DFT results

crystal; system; theory; density of states within about 0.2 eV of the Fermi level [states/eV per atom]
TiPt₂Al; (110)-oriented film, around 8 Å in thickness; mBEEF; 0.764